Computed values

formula, space group, functional, result
HfSn6Ta6, P6/mmm, r²SCAN, "plasma frequency ωp 2.83 eV; rms electron group velocity at EF 3.91 ×10⁵ m/s; product of electrical resistivity ρ and carrier mean free path λ 26.5 ×10⁻¹⁶ Ω m²; minimum plasma frequency 2.45 eV; ωp,max 3.00 eV; ρλ product along the best axis 23.9 ×10⁻¹⁶ Ω m²"
Ag3Zn2, Immm, r²SCAN, "plasma frequency ωp 8.58 eV; rms electron group velocity at EF 13.2 ×10⁵ m/s; product of electrical resistivity ρ and carrier mean free path λ 9.15 ×10⁻¹⁶ Ω m²; minimum plasma frequency 7.23 eV; ωp,max 9.40 eV; ρλ product along the best axis 8.04 ×10⁻¹⁶ Ω m²"
MgRu3Si2, P4/mmm, r²SCAN, "plasma frequency ωp 6.25 eV; rms electron group velocity at EF 5.34 ×10⁵ m/s; product of electrical resistivity ρ and carrier mean free path λ 8.48 ×10⁻¹⁶ Ω m²; minimum plasma frequency 4.44 eV; ωp,max 6.97 eV; ρλ product along the best axis 6.94 ×10⁻¹⁶ Ω m²"
MgPt7, Fm-3m, r²SCAN, plasma frequency ωp 6.84 eV; rms electron group velocity at EF 4.74 ×10⁵ m/s; product of electrical resistivity ρ and carrier mean free path λ 5.63 ×10⁻¹⁶ Ω m²
Au4NbZn3, P4/mmm, r²SCAN, "plasma frequency ωp 6.71 eV; rms electron group velocity at EF 8.86 ×10⁵ m/s; product of electrical resistivity ρ and carrier mean free path λ 10.1 ×10⁻¹⁶ Ω m²; minimum plasma frequency 5.04 eV; ωp,max 7.41 eV; ρλ product along the best axis 8.33 ×10⁻¹⁶ Ω m²"
MnSi3V12, Pmmm, r²SCAN, "plasma frequency ωp 2.24 eV; rms electron group velocity at EF 1.71 ×10⁵ m/s; product of electrical resistivity ρ and carrier mean free path λ 18.4 ×10⁻¹⁶ Ω m²; minimum plasma frequency 2.18 eV; ωp,max 2.28 eV; ρλ product along the best axis 17.9 ×10⁻¹⁶ Ω m²"
GaZr2, P-62m, r²SCAN, "plasma frequency ωp 1.72 eV; rms electron group velocity at EF 1.89 ×10⁵ m/s; product of electrical resistivity ρ and carrier mean free path λ 34.6 ×10⁻¹⁶ Ω m²; minimum plasma frequency 1.33 eV; ωp,max 2.30 eV; ρλ product along the best axis 22.3 ×10⁻¹⁶ Ω m²"
CaAu5Zn2, Immm, r²SCAN, "plasma frequency ωp 5.58 eV; rms electron group velocity at EF 8.57 ×10⁵ m/s; product of electrical resistivity ρ and carrier mean free path λ 14.4 ×10⁻¹⁶ Ω m²; minimum plasma frequency 4.57 eV; ωp,max 6.41 eV; ρλ product along the best axis 11.1 ×10⁻¹⁶ Ω m²"
K2Cu2Te5, Cmcm, r²SCAN+rVV10, "plasma frequency ωp 0.45 eV; rms electron group velocity at EF 2.03 ×10⁵ m/s; product of electrical resistivity ρ and carrier mean free path λ 572 ×10⁻¹⁶ Ω m²; minimum plasma frequency 0.38 eV; ωp,max 0.52 eV; ρλ product along the best axis 412 ×10⁻¹⁶ Ω m²"
Al2BaMgSi, Imm2, r²SCAN, "plasma frequency ωp 2.48 eV; rms electron group velocity at EF 4.88 ×10⁵ m/s; product of electrical resistivity ρ and carrier mean free path λ 42.6 ×10⁻¹⁶ Ω m²; minimum plasma frequency 1.89 eV; ωp,max 3.13 eV; ρλ product along the best axis 29.1 ×10⁻¹⁶ Ω m²"
Ag3NiY2, Pmm2, r²SCAN, "plasma frequency ωp 4.55 eV; rms electron group velocity at EF 4.89 ×10⁵ m/s; product of electrical resistivity ρ and carrier mean free path λ 12.6 ×10⁻¹⁶ Ω m²; minimum plasma frequency 3.40 eV; ωp,max 5.28 eV; ρλ product along the best axis 9.68 ×10⁻¹⁶ Ω m²"
GeNiSiZr2, C2/m, r²SCAN, "plasma frequency ωp 2.77 eV; rms electron group velocity at EF 2.73 ×10⁵ m/s; product of electrical resistivity ρ and carrier mean free path λ 21.5 ×10⁻¹⁶ Ω m²; minimum plasma frequency 2.64 eV; ωp,max 2.90 eV; ρλ product along the best axis 20.2 ×10⁻¹⁶ Ω m²"
BaTe3V, Cmc21, r²SCAN+rVV10, "plasma frequency ωp 1.03 eV; rms electron group velocity at EF 2.17 ×10⁵ m/s; product of electrical resistivity ρ and carrier mean free path λ 114 ×10⁻¹⁶ Ω m²; minimum plasma frequency 0.99 eV; ωp,max 1.10 eV; ρλ product along the best axis 102 ×10⁻¹⁶ Ω m²"
Au8CaGa4, I4/mmm, r²SCAN, "plasma frequency ωp 6.02 eV; rms electron group velocity at EF 9.28 ×10⁵ m/s; product of electrical resistivity ρ and carrier mean free path λ 13.1 ×10⁻¹⁶ Ω m²; minimum plasma frequency 5.66 eV; ωp,max 6.69 eV; ρλ product along the best axis 10.8 ×10⁻¹⁶ Ω m²"
Pd4Pt3Zn2, C2/m, r²SCAN, "plasma frequency ωp 4.19 eV; rms electron group velocity at EF 3.34 ×10⁵ m/s; product of electrical resistivity ρ and carrier mean free path λ 10.6 ×10⁻¹⁶ Ω m²; minimum plasma frequency 2.90 eV; ωp,max 4.84 eV; ρλ product along the best axis 7.98 ×10⁻¹⁶ Ω m²"
Rh7V3, C2/m, r²SCAN, "plasma frequency ωp 4.02 eV; rms electron group velocity at EF 3.41 ×10⁵ m/s; product of electrical resistivity ρ and carrier mean free path λ 11.4 ×10⁻¹⁶ Ω m²; minimum plasma frequency 3.44 eV; ωp,max 4.30 eV; ρλ product along the best axis 9.75 ×10⁻¹⁶ Ω m²"